| Crystal | System | Functional | Remark | Energy of the transition state relative to the gas-phase reactant [eV] |
|---|---|---|---|---|
| elementary step HCHO* → CH2* + O* on CO-covered Mo(110) with 12.5 preadsorbed CO per nm² | lateral cell area: 1.12 nm² | optB88-vdW//rev-vdW-DF2 | the same calculation in rev-vdW-DF2 missed its lab check on clean surfaces' barriers; any barrier to entering the layer is left out | 0.15 |